{"formula": "CaNb2O6", "sg": "Pbcn", "xc": "AMSET without the carriers' screening of phonons (r2SCAN's bands fitted to HSE06's, with spin-orbit coupling)", "μe (AMSET, 900 K) [cm²/Vs]": 0.0, "maximum n-type power factor at 900 K (AMSET) [μW/(cm K²)]": 1.0, "n-type Seebeck coefficient S (10¹⁹ cm⁻³, 900 K, AMSET) [μV K⁻¹]": -640, "maximum figure of merit zT under electron doping at 900 K using an assumed lattice thermal conductivity": 0.09, "AMSET-calculated n-type mobility at 900 K along the axis with the second-highest mobility [cm²/Vs]": 0.0, "polar optical phonon scattering rate of electrons in the pure crystal at 900 K [per ps]": 1299.1}
{"formula": "trigonal ordered Mg0.8Cd0.2Se", "sg": "P3m1", "case": "temperature: 900, carriers: electrons, doping: 19", "xc": "AMSET, without screening, in r2SCAN with spin-orbit coupling", "μe (AMSET, 900 K) [cm²/Vs]": 21, "n-type Seebeck coefficient S (10¹⁹ cm⁻³, 900 K, AMSET) [μV K⁻¹]": -234, "maximum n-type power factor at 900 K (AMSET) [μW/(cm K²)]": 1.8}
{"formula": "tetragonal Be2SnSiSb4", "sg": "I-4", "xc": "AMSET without the carriers' screening of phonons (r2SCAN's bands fitted to HSE06's, with spin-orbit coupling)", "μe (AMSET, 900 K) [cm²/Vs]": 316, "maximum n-type power factor at 900 K (AMSET) [μW/(cm K²)]": 40.0, "n-type Seebeck coefficient S (10¹⁹ cm⁻³, 900 K, AMSET) [μV K⁻¹]": -260, "maximum figure of merit zT under electron doping at 900 K using an assumed lattice thermal conductivity": 1.29, "AMSET-calculated n-type mobility at 900 K along the axis with the second-highest mobility [cm²/Vs]": 395, "polar optical phonon scattering rate of electrons in the pure crystal at 900 K [per ps]": 14.8}
{"formula": "trigonal ordered Mg0.2Zn0.8Se", "sg": "P3m1", "xc": "AMSET without the carriers' screening of phonons (r2SCAN's bands fitted to HSE06's, with spin-orbit coupling)", "μe (AMSET, 900 K) [cm²/Vs]": 65, "maximum n-type power factor at 900 K (AMSET) [μW/(cm K²)]": 3.8, "n-type Seebeck coefficient S (10¹⁹ cm⁻³, 900 K, AMSET) [μV K⁻¹]": -201, "maximum figure of merit zT under electron doping at 900 K using an assumed lattice thermal conductivity": 0.27, "AMSET-calculated n-type mobility at 900 K along the axis with the second-highest mobility [cm²/Vs]": 72, "polar optical phonon scattering rate of electrons in the pure crystal at 900 K [per ps]": 138.2}
{"formula": "rock-salt SrTe", "sg": "Fm-3m", "xc": "AMSET without the carriers' screening of phonons (r2SCAN's bands fitted to HSE06's, with spin-orbit coupling)", "μe (AMSET, 900 K) [cm²/Vs]": 12, "maximum n-type power factor at 900 K (AMSET) [μW/(cm K²)]": 13.3, "n-type Seebeck coefficient S (10¹⁹ cm⁻³, 900 K, AMSET) [μV K⁻¹]": -430, "maximum figure of merit zT under electron doping at 900 K using an assumed lattice thermal conductivity": 0.71, "AMSET-calculated n-type mobility at 900 K along the axis with the second-highest mobility [cm²/Vs]": 12, "polar optical phonon scattering rate of electrons in the pure crystal at 900 K [per ps]": 374.3}
{"formula": "zinc-blende CdSe", "sg": "F-43m", "xc": "AMSET without the carriers' screening of phonons (r2SCAN's bands fitted to HSE06's, with spin-orbit coupling)", "μe (AMSET, 900 K) [cm²/Vs]": 102, "maximum n-type power factor at 900 K (AMSET) [μW/(cm K²)]": 4.6, "n-type Seebeck coefficient S (10¹⁹ cm⁻³, 900 K, AMSET) [μV K⁻¹]": -182, "maximum figure of merit zT under electron doping at 900 K using an assumed lattice thermal conductivity": 0.32, "AMSET-calculated n-type mobility at 900 K along the axis with the second-highest mobility [cm²/Vs]": 102, "polar optical phonon scattering rate of electrons in the pure crystal at 900 K [per ps]": 117.8}
{"formula": "La4In4O11", "sg": "P1", "xc": "AMSET without the carriers' screening of phonons (r2SCAN's bands fitted to HSE06's, with spin-orbit coupling)", "μe (AMSET, 900 K) [cm²/Vs]": 2, "maximum n-type power factor at 900 K (AMSET) [μW/(cm K²)]": 2.6, "n-type Seebeck coefficient S (10¹⁹ cm⁻³, 900 K, AMSET) [μV K⁻¹]": -462, "maximum figure of merit zT under electron doping at 900 K using an assumed lattice thermal conductivity": 0.21, "AMSET-calculated n-type mobility at 900 K along the axis with the second-highest mobility [cm²/Vs]": 1, "polar optical phonon scattering rate of electrons in the pure crystal at 900 K [per ps]": 876.9}
{"formula": "trigonal ZrSnSe4", "sg": "P-3m1", "case": "temperature: 900, bands: hse06, carriers: electrons, doping: 19", "xc": "AMSET without the carriers' screening of phonons (r2SCAN's bands fitted to HSE06's, with spin-orbit coupling)", "μe (AMSET, 900 K) [cm²/Vs]": 11, "AMSET-calculated n-type mobility at 900 K along the axis with the second-highest mobility [cm²/Vs]": 15, "relative contribution of polar optical phonons to electron scattering in the pure crystal at 900 K [%]": 97, "polar optical phonon scattering rate of electrons in the pure crystal at 900 K [per ps]": 309.6, "AMSET-calculated mobility at 900 K for an electron concentration of 10¹⁹ cm⁻³ [cm²/Vs]": 11, "AMSET n-type conductivity at 900 K for n = 10¹⁹ cm⁻³ [S/cm]": 17}
{"formula": "monoclinic Ag2MgGeS4", "sg": "Pc", "case": "temperature: 900, bands: hse06, carriers: electrons, doping: 19", "xc": "AMSET without the carriers' screening of phonons (r2SCAN's bands fitted to HSE06's, with spin-orbit coupling)", "μe (AMSET, 900 K) [cm²/Vs]": 39, "AMSET-calculated n-type mobility at 900 K along the axis with the second-highest mobility [cm²/Vs]": 37, "relative contribution of polar optical phonons to electron scattering in the pure crystal at 900 K [%]": 93, "polar optical phonon scattering rate of electrons in the pure crystal at 900 K [per ps]": 148.8, "AMSET-calculated mobility at 900 K for an electron concentration of 10¹⁹ cm⁻³ [cm²/Vs]": 32, "AMSET n-type conductivity at 900 K for n = 10¹⁹ cm⁻³ [S/cm]": 52}
{"formula": "rhombohedral AgScS2", "sg": "R3m", "xc": "AMSET without the carriers' screening of phonons (r2SCAN's bands fitted to HSE06's, with spin-orbit coupling)", "μe (AMSET, 900 K) [cm²/Vs]": 6, "maximum n-type power factor at 900 K (AMSET) [μW/(cm K²)]": 17.7, "n-type Seebeck coefficient S (10¹⁹ cm⁻³, 900 K, AMSET) [μV K⁻¹]": -516, "maximum figure of merit zT under electron doping at 900 K using an assumed lattice thermal conductivity": 0.92, "AMSET-calculated n-type mobility at 900 K along the axis with the second-highest mobility [cm²/Vs]": 8, "polar optical phonon scattering rate of electrons in the pure crystal at 900 K [per ps]": 350.4}
{"formula": "BiMgO3", "sg": "R3", "xc": "AMSET without the carriers' screening of phonons (r2SCAN's bands fitted to HSE06's, with spin-orbit coupling)", "μe (AMSET, 900 K) [cm²/Vs]": 2, "maximum n-type power factor at 900 K (AMSET) [μW/(cm K²)]": 1.9, "n-type Seebeck coefficient S (10¹⁹ cm⁻³, 900 K, AMSET) [μV K⁻¹]": -433, "maximum figure of merit zT under electron doping at 900 K using an assumed lattice thermal conductivity": 0.16, "AMSET-calculated n-type mobility at 900 K along the axis with the second-highest mobility [cm²/Vs]": 1, "polar optical phonon scattering rate of electrons in the pure crystal at 900 K [per ps]": 694.0}
{"formula": "rhombohedral Ra3Mo2O9", "sg": "R-3c", "case": "temperature: 900, bands: hse06, carriers: electrons, doping: 19", "xc": "AMSET without the carriers' screening of phonons (r2SCAN's bands fitted to HSE06's, without spin-orbit coupling)", "μe (AMSET, 900 K) [cm²/Vs]": 0.0, "AMSET-calculated n-type mobility at 900 K along the axis with the second-highest mobility [cm²/Vs]": 0.0, "relative contribution of polar optical phonons to electron scattering in the pure crystal at 900 K [%]": 99, "polar optical phonon scattering rate of electrons in the pure crystal at 900 K [per ps]": 1665.7, "AMSET-calculated mobility at 900 K for an electron concentration of 10¹⁹ cm⁻³ [cm²/Vs]": 0.0, "AMSET n-type conductivity at 900 K for n = 10¹⁹ cm⁻³ [S/cm]": 0.00}
{"formula": "TlGaO2", "sg": "Ima2", "xc": "AMSET without the carriers' screening of phonons (r2SCAN's bands fitted to HSE06's, with spin-orbit coupling)", "μe (AMSET, 900 K) [cm²/Vs]": 4, "maximum n-type power factor at 900 K (AMSET) [μW/(cm K²)]": 7.6, "n-type Seebeck coefficient S (10¹⁹ cm⁻³, 900 K, AMSET) [μV K⁻¹]": -466, "maximum figure of merit zT under electron doping at 900 K using an assumed lattice thermal conductivity": 0.46, "AMSET-calculated n-type mobility at 900 K along the axis with the second-highest mobility [cm²/Vs]": 4, "polar optical phonon scattering rate of electrons in the pure crystal at 900 K [per ps]": 660.6}
{"formula": "clinopyroxene MgGeO3", "xc": "AMSET without the carriers' screening of phonons (r2SCAN's bands fitted to HSE06's, with spin-orbit coupling)", "μe (AMSET, 900 K) [cm²/Vs]": 11, "maximum n-type power factor at 900 K (AMSET) [μW/(cm K²)]": 2.2, "n-type Seebeck coefficient S (10¹⁹ cm⁻³, 900 K, AMSET) [μV K⁻¹]": -293, "maximum figure of merit zT under electron doping at 900 K using an assumed lattice thermal conductivity": 0.17, "AMSET-calculated n-type mobility at 900 K along the axis with the second-highest mobility [cm²/Vs]": 10, "polar optical phonon scattering rate of electrons in the pure crystal at 900 K [per ps]": 396.8}
{"formula": "monoclinic LaBiO4", "sg": "C2/c", "xc": "AMSET without the carriers' screening of phonons (r2SCAN's bands fitted to HSE06's, with spin-orbit coupling)", "μe (AMSET, 900 K) [cm²/Vs]": 7, "maximum n-type power factor at 900 K (AMSET) [μW/(cm K²)]": 2.2, "n-type Seebeck coefficient S (10¹⁹ cm⁻³, 900 K, AMSET) [μV K⁻¹]": -327, "maximum figure of merit zT under electron doping at 900 K using an assumed lattice thermal conductivity": 0.17, "AMSET-calculated n-type mobility at 900 K along the axis with the second-highest mobility [cm²/Vs]": 6, "polar optical phonon scattering rate of electrons in the pure crystal at 900 K [per ps]": 451.9}
{"formula": "monoclinic La2MgPtO6", "sg": "P21/c", "case": "temperature: 900, carriers: electrons, doping: 19", "xc": "AMSET, without screening, in r2SCAN with spin-orbit coupling", "μe (AMSET, 900 K) [cm²/Vs]": 0.0, "n-type Seebeck coefficient S (10¹⁹ cm⁻³, 900 K, AMSET) [μV K⁻¹]": -573, "maximum n-type power factor at 900 K (AMSET) [μW/(cm K²)]": 2.1}
{"formula": "chalcopyrite BeSiSb2", "xc": "AMSET without the carriers' screening of phonons (r2SCAN's bands fitted to HSE06's, with spin-orbit coupling)", "μe (AMSET, 900 K) [cm²/Vs]": 371, "maximum n-type power factor at 900 K (AMSET) [μW/(cm K²)]": 79.9, "n-type Seebeck coefficient S (10¹⁹ cm⁻³, 900 K, AMSET) [μV K⁻¹]": -394, "maximum figure of merit zT under electron doping at 900 K using an assumed lattice thermal conductivity": 2.54, "AMSET-calculated n-type mobility at 900 K along the axis with the second-highest mobility [cm²/Vs]": 408, "polar optical phonon scattering rate of electrons in the pure crystal at 900 K [per ps]": 8.4}
{"formula": "trigonal InGeO3", "sg": "P-31m", "xc": "AMSET without the carriers' screening of phonons (r2SCAN's bands fitted to HSE06's, with spin-orbit coupling)", "μe (AMSET, 900 K) [cm²/Vs]": 20, "maximum n-type power factor at 900 K (AMSET) [μW/(cm K²)]": 2.7, "n-type Seebeck coefficient S (10¹⁹ cm⁻³, 900 K, AMSET) [μV K⁻¹]": -259, "maximum figure of merit zT under electron doping at 900 K using an assumed lattice thermal conductivity": 0.20, "AMSET-calculated n-type mobility at 900 K along the axis with the second-highest mobility [cm²/Vs]": 18, "polar optical phonon scattering rate of electrons in the pure crystal at 900 K [per ps]": 294.0}
{"formula": "Al2BiP", "sg": "I-42d", "xc": "AMSET without the carriers' screening of phonons (r2SCAN's bands fitted to HSE06's, with spin-orbit coupling)", "μe (AMSET, 900 K) [cm²/Vs]": 78, "maximum n-type power factor at 900 K (AMSET) [μW/(cm K²)]": 40.1, "n-type Seebeck coefficient S (10¹⁹ cm⁻³, 900 K, AMSET) [μV K⁻¹]": -401, "maximum figure of merit zT under electron doping at 900 K using an assumed lattice thermal conductivity": 1.58, "AMSET-calculated n-type mobility at 900 K along the axis with the second-highest mobility [cm²/Vs]": 96, "polar optical phonon scattering rate of electrons in the pure crystal at 900 K [per ps]": 50.1}
{"formula": "monoclinic InAl2P3", "sg": "Cc", "xc": "AMSET without the carriers' screening of phonons (r2SCAN's bands fitted to HSE06's, with spin-orbit coupling)", "μe (AMSET, 900 K) [cm²/Vs]": 49, "maximum n-type power factor at 900 K (AMSET) [μW/(cm K²)]": 29.8, "n-type Seebeck coefficient S (10¹⁹ cm⁻³, 900 K, AMSET) [μV K⁻¹]": -410, "maximum figure of merit zT under electron doping at 900 K using an assumed lattice thermal conductivity": 1.32, "AMSET-calculated n-type mobility at 900 K along the axis with the second-highest mobility [cm²/Vs]": 53, "polar optical phonon scattering rate of electrons in the pure crystal at 900 K [per ps]": 80.0}